According to r2SCAN+rVV10, the reaction In-O-H* + Zr(NMe2)4 → In-O-Zr(NMe2)3* + HNMe2 (next cycle's ligand exchange; following O-H* + InMe3 → O-InMe2* + CH4 and then O-InMe2* + H2O → O-InMe(OH)* + CH4 and then O-InMe(OH)* + H2O → O-In(OH)2* + CH4; the grafted In is bonded to one O and one OH of the surface) on α-cristobalite SiO2(101) with 4.9 single silanols per nm² (1.63 nm² cell) (remark: the starting surface has a lower form) has a pre-reaction HOMO level of the slab relative to E_vac of -7.62 eV, an energy of the slab's lowest unoccupied state relative to the vacuum level before reaction of -2.60 eV and a change in outward dipole moment per cell from the initial surface to the transition state of 0.84 e Å.